DFT-PBEsol gives Eu₅Pd₂ (space group C2/c) a unit cell dimension a of 16.54 Å, a length of lattice vector b of 6.595 Å, a lattice constant c of 7.628 Å, a ρ_calc of 7.829 g/cm³, a mean NN distance of 2.957 Å and an angle between the a and c axes of the conventional cell of 97.31 degrees.

SevenNet-0 (machine-learned potential) predicts that Au substituting for Al in CuAlTe2 (space group I-42d) (1 in 10) has a substitutional energy of 0.90 eV.

PET-OMAD-S+D3(BJ) (machine-learned potential) gives TaMoReS₆ (space group Cm) a bulk modulus of 73 GPa.

r2SCAN+D3(BJ) gives the (001) Mg₂Zr₂Zn surface (space group I4/mmm) (10.3 Å film) a surface formation energy of 0.97 J/m^2.